{"compound": "β-H elimination from adsorbed CpRu(CO)2(C2H5) to CpRu(CO)2(C2H4)* + H* on Ru(101̄5) precovered with 8.9 NH/nm²", "system": "in-plane cell area 1.69 nm²", "method": "harmonic transition-state theory on r2SCAN+rVV10//rev-vdW-DF2", "remark": "the same calculation in rev-vdW-DF2 missed its lab check on clean surfaces' barriers; may be too fast, as any rise to the separated fragments isn't counted", "log₁₀ of the forward rate constant k_f (s⁻¹) at 200 °C": 5.8, "log₁₀ of the forward rate constant k_f (s⁻¹) at 300 °C": 7.0, "log₁₀ of the forward rate constant k_f (s⁻¹) at 400 °C": 7.8, "common logarithm of the reaction probability per surface collision from the gas phase at 300 °C, layer blocking not included": 0.0}